{"formula": "ordered TaSe0.5S1.5", "case": "2D sheet", "xc": "PET-OMat-S (machine-learned potential)", "remark": "doubtful: the cell and its end members may not have kept one structure", "alloy formation energy referenced to the corresponding TaS2 and TaSe2 sheets [meV per atom]": -3.388}
{"formula": "TaSeS", "case": "2D sheet", "xc": "SevenNet-l3i5 (machine-learned potential)", "remark": "doubtful: the cell and its end members may not have kept one structure", "alloy formation energy referenced to the corresponding TaS2 and TaSe2 sheets [meV per atom]": -3.898}